[HSE06+SOC] MgS1−xSex (x = 0.625)/CdS1−xSex (x = 0.4375) heterostructure on a (001) InP substrate: conduction band step from MgS0.375Se0.625 to CdS0.5625Se0.4375 = -1.332 eV, valence band step from CdS0.5625Se0.4375 to MgS0.375Se0.625 = -0.657 eV, calculated band gap Eg of MgS0.375Se0.625 = 3.686 eV, calculated band gap Eg of CdS0.5625Se0.4375 = 1.697 eV
[HSE06+SOC] Ge/ZnSe0.9375Te0.0625 on Ge(110) (remark: this method failed a lab check: barrier for electrons): conduction band step from Ge to ZnSe0.9375Te0.0625 = 0.076 eV
[a dielectric-dependent hybrid+SOC] BaxSr1−xTiO3 (x = 0.5)/NaTaxNb1−xO3 (x = 0.5) heterostructure on a (001) NdGaO3 substrate (remark: this method failed a lab check: barrier for electrons): conduction band step from Ba0.5Sr0.5TiO3 to NaTa0.5Nb0.5O3 = 0.059 eV
[a dielectric-dependent hybrid+SOC] LaAl0.25Y0.75O3/PbHfO3 on LaInO3(001) (remark: this method failed a lab check: barrier for electrons): conduction band step from LaAl0.25Y0.75O3 to PbHfO3 = -2.934 eV
[a dielectric-dependent hybrid+SOC] LaAl0.25Lu0.75O3/LaAl0.5Y0.5O3 on LaAl0.5Y0.5O3(001) (remark: this method failed a lab check: barrier for electrons): conduction band step from LaAl0.25Lu0.75O3 to LaAl0.5Y0.5O3 = -0.170 eV
[HSE06+SOC] InAs0.25P0.75/InAs0.125P0.875 on InP(001): conduction band step from InAs0.25P0.75 to InAs0.125P0.875 = 0.055 eV, valence band step from InAs0.125P0.875 to InAs0.25P0.75 = 0.085 eV, calculated band gap Eg of InAs0.25P0.75 = 1.094 eV, calculated band gap Eg of InAs0.125P0.875 = 1.234 eV
[a dielectric-dependent hybrid+SOC] SrZrxTi1−xO3 (x = 0.5)/BiInO3 heterostructure on a (001) SrZr0.5Ti0.5O3 substrate (remark: this method failed a lab check: barrier for electrons): conduction band step from SrZr0.5Ti0.5O3 to BiInO3 = 0.018 eV
[HSE06+SOC] Si1−xGex (x = 0.90625)/Hg0.5Zn0.5S0.75Se0.25 heterostructure on a (110) Ge substrate (remark: this method failed a lab check: barrier for electrons): conduction band step from Si0.09375Ge0.90625 to Hg0.5Zn0.5S0.75Se0.25 = -0.683 eV
[HSE06+SOC] In0.0625Al0.0625Ga0.875As0.9375Sb0.0625/AlxGa1−xAs (x = 0.6875) heterostructure on a (001) GaAs substrate: conduction band step from In0.0625Al0.0625Ga0.875As0.9375Sb0.0625 to Al0.6875Ga0.3125As = 0.315 eV, valence band step from Al0.6875Ga0.3125As to In0.0625Al0.0625Ga0.875As0.9375Sb0.0625 = 0.515 eV, calculated band gap Eg of In0.0625Al0.0625Ga0.875As0.9375Sb0.0625 = 1.124 eV, calculated band gap Eg of Al0.6875Ga0.3125As = 1.954 eV
[HSE06+SOC] Zn0.8125Cd0.0625Mg0.125S0.0625Se0.9375/MgS heterostructure on a (001) MgS substrate: conduction band step from Zn0.8125Cd0.0625Mg0.125S0.0625Se0.9375 to MgS = 0.604 eV, valence band step from MgS to Zn0.8125Cd0.0625Mg0.125S0.0625Se0.9375 = 1.571 eV, calculated band gap Eg of Zn0.8125Cd0.0625Mg0.125S0.0625Se0.9375 = 2.364 eV, calculated band gap Eg of MgS = 4.539 eV
[HSE06+SOC] InAs/In0.5Al0.125Ga0.375Sb heterostructure on a (001) In0.25Ga0.75Sb substrate: conduction band step from InAs to In0.5Al0.125Ga0.375Sb = 0.864 eV, valence band step from In0.5Al0.125Ga0.375Sb to InAs = -0.513 eV, calculated band gap Eg of InAs = 0.094 eV, calculated band gap Eg of In0.5Al0.125Ga0.375Sb = 0.445 eV
[a dielectric-dependent hybrid+SOC] KNbO3/Ba0.5Sr0.5Zr0.25Ti0.75O3 heterostructure on a (001) K0.5Ag0.5NbO3 substrate (remark: this method failed a lab check: barrier for electrons): conduction band step from KNbO3 to Ba0.5Sr0.5Zr0.25Ti0.75O3 = 0.699 eV